Task: estimate the r2SCAN+rVV10 result for Pb2Rb2Te3 (space group C2/c, monoclinic).
Answer: volume per atom 40.4 Å3/atom